Calculated properties

- Pd6LaTe2 [Cm], neutral Pd vacancy (next to 4 La and 8 Pd), 36-atom cell: PBEsol density of states within about 0.4 eV of the Fermi energy 0.499 states/eV per atom
- NbTiHf2Si8 [C222], neutral Hf antisite on the Si site (next to 3 Hf, 1 Nb, 9 Si and 1 Ti), 36-atom cell: r2SCAN+SOC density of states within about 0.4 eV of the Fermi energy 0.321 states/eV per atom
- Y5CS5 [P-1]: r2SCAN-L density of states within about 0.4 eV of the Fermi energy 0.212 states/eV per atom
- In2AuLa3Mg3 [P31m], Al dopant on an In site, 1 in 12: PBEsol density of states within about 0.4 eV of the Fermi energy 0.845 states/eV per atom
- MoHf5N6 [P-6m2]: PBEsol density of states within about 0.4 eV of the Fermi energy 0.388 states/eV per atom
- Sc4S3 [Cmmm], neutral S vacancy (site 1 of 2), 28-atom cell: PBEsol density of states within about 0.4 eV of the Fermi energy 0.604 states/eV per atom
- Ir5Sc2B2Si [P4/mbm], neutral Sc vacancy, 40-atom cell: r2SCAN density of states within about 0.4 eV of the Fermi energy 0.275 states/eV per atom
- Co4TaTi3Si4 [Pmm2]: LDA density of states within about 0.4 eV of the Fermi energy 0.848 states/eV per atom
- RhIr3La2Ge4 [P-4m2], neutral Ge vacancy (site 3 of 3), 30-atom cell: PBEsol density of states within about 0.4 eV of the Fermi energy 0.567 states/eV per atom
- Al3BN2P2 [P3m1]: r2SCAN+rVV10 density of states within about 0.4 eV of the Fermi energy 0.043 states/eV per atom
- Ni2TiTaSr2As4 [C222]: SCAN+rVV10 density of states within about 0.4 eV of the Fermi energy 0.569 states/eV per atom, energy relative to the composition-weighted average of SrTaNiAs2 and SrTiNiAs2 in their I-4m2 forms -4.060 meV/atom
- PdAl [P213], Zn substituting for Pd, 1 in 16: HSE06 density of states within about 0.4 eV of the Fermi energy 0.129 states/eV per atom
- CoFe9Mn2 [P-6m2], Ru dopant on a Fe site (site 1 of 5), 3.7% Ru: PBEsol (remark: not the ground state) density of states within about 0.4 eV of the Fermi energy 1.288 states/eV per atom, spin polarization ratio near the Fermi energy 3.70 %, total spin moment ms of the cell 4.362 Bohr magnetons, maximum atom-resolved spin moment 0.958 Bohr magnetons
- FeNi4Al3 [Cmmm]: HISS (remark: not the ground state) density of states within about 0.4 eV of the Fermi energy 0.227 states/eV per atom, spin polarization ratio near the Fermi energy -5.67 %, maximum atom-resolved spin moment 3.375 Bohr magnetons
- Co4ScY3Mg6 [Cm]: r2SCAN+rVV10 density of states within about 0.4 eV of the Fermi energy 0.749 states/eV per atom, energy relative to the composition-weighted average of Mg3Y2Co2 and Mg3Sc2Co2 in their Cmmm forms 9.916 meV/atom
- Ga2Fe2YC [P4/mmm], neutral C vacancy, 24-atom cell: PBEsol density of states within about 0.4 eV of the Fermi energy 0.702 states/eV per atom, spin polarization ratio near the Fermi energy -7.90 %, total spin moment ms of the cell 1.032 Bohr magnetons, maximum atom-resolved spin moment 0.232 Bohr magnetons